Computed values

TaIrCo4 (space group F-43m), -1.5% biaxial strain in the (001) plane
functional: HISS
computed electronic band gap: 0.00 eV

NaHSe (space group P4mm)
functional: N12
computed electronic band gap: 1.92 eV

ScNi6Zn (space group P-6m2)
functional: HISS
computed electronic band gap: 0.00 eV

C7H3ClN2O2 (space group P-1), +2.25% biaxial strain in the (001) plane
functional: DD-RSH-CAM
computed electronic band gap: 5.86 eV

C5H10N2O6 (space group P21), at 6 GPa
functional: M06-2X
computed electronic band gap: 9.55 eV

K2PdO2 (space group Immm)
functional: PBEsol+DMFT
computed electronic band gap: 1.82 eV

CuPbF6 (space group P3)
functional: LDA
computed electronic band gap: 0.00 eV

InB3P3As (space group Cm), at 6 GPa
functional: HSE
remark: doubtful
computed electronic band gap: 0.43 eV

ZrCdAl2 (space group P4/mmm), on the lattice of ZrGaAl2
functional: HSE
computed electronic band gap: 0.00 eV

CoPt12Li3 (space group P4/mmm)
functional: r²SCAN
computed electronic band gap: 0.00 eV

Pt7Al (space group Fm-3m), on the lattice of Hg7Al
functional: HISS
computed electronic band gap: 0.00 eV

ZrTiSe4 (space group P2/m)
functional: r²SCAN+D3(BJ)
remark: doubtful: the gap is so narrow that the bands may be crossed or inverted
computed electronic band gap: 0.03 eV

Co5Al4 (space group I4/mmm), -3% biaxial strain in the (001) plane
functional: r²SCAN
computed electronic band gap: 0.00 eV

CrSiO3 (space group Pmma), spins parallel
functional: rev-vdW-DF2
computed electronic band gap: 0.63 eV

Pd8Sn3Pb (space group Pm)
functional: vdW-DF-C09
computed electronic band gap: 0.00 eV

Ba2CaNbS6 (space group C2/m)
functional: GGA-PBEsol
computed electronic band gap: 0.00 eV

Fr2NiH4 (space group I4/mmm), on the lattice of Fr2PtH4
functional: M06-SX
computed electronic band gap: 2.76 eV

CdN6 (space group P21/c), on the lattice of ZnN6
functional: HSE06+D3(BJ)
computed electronic band gap: 3.98 eV

MnWP2 (space group P63/mmc)
functional: PBEsol+DMFT
computed electronic band gap: 0.00 eV

BaLaZnNbO6 (space group P1)
functional: HSE
computed electronic band gap: 4.87 eV

Cs2UO4 (space group I4/mmm), +0.75% biaxial strain in the (001) plane
functional: r²SCAN
computed electronic band gap: 2.05 eV

VSiC2 (space group P3m1)
functional: OFR2
computed electronic band gap: 0.00 eV

ZrNbSe3Te (space group Pm), +1.5% biaxial strain in the (001) plane
functional: HSE
computed electronic band gap: 0.00 eV

C6H8N2O2 (space group P21/c), +1.2% biaxial strain in the (001) plane
functional: RS-DDH
computed electronic band gap: 4.47 eV